| Formula | Space group | Functional | Volume [A^3/atom] |
|---|---|---|---|
| As2Ba5OS | Cmc21 | r2SCAN+rVV10 | 32.4 |
| In3Mg2Sr | P63/mmc | r2SCAN meta-GGA | 26.8 |
| LiMn2Fe2(PO4)4 | Pm | r2SCAN+U | 11.4 |
| AuCu3Zn3 | P-1 | r2SCAN meta-GGA | 13.3 |
| LaNiSi2 | R-3m | r2SCAN meta-GGA | 18.2 |
| Ba6AsTe2At3 | C2/m | r2SCAN+rVV10 | 43.3 |
| AsC2SiTa4 | P-6m2 | r2SCAN meta-GGA | 14.0 |
| Al2CrZn | I-4m2 | r2SCAN meta-GGA | 14.5 |